DFT results

1. CoMoRuSi3 in R3m, vanadium substituting for molybdenum (4-fold site), 1 in 6: DFT-r2SCAN density of states within about 0.4 eV of the Fermi level 0.339 states/eV per atom
2. AuPt3Si4Sr2 in P-4m2: DFT-HSE06 density of states within about 0.4 eV of the Fermi level 0.348 states/eV per atom